Computed values

r2SCAN meta-GGA run on TaZn2In (space group P4/mmm) finished: L* = 76, CIE a* = -5, b* (CIELAB color) = 2, C* = 5
r2SCAN meta-GGA run on Al₆PdY (space group P4/mmm) finished: L* = 81, CIE a* = 1, b* (CIELAB color) = -1, C* = 2
r2SCAN meta-GGA run on Ti6Ge2As (space group P-62m) finished: L* = 74, CIE a* = 12, b* (CIELAB color) = 1, C* = 12
r2SCAN meta-GGA run on Fe2AuAl (space group I4/mmm) finished: L* = 80, CIE a* = 2, b* (CIELAB color) = 8, C* = 8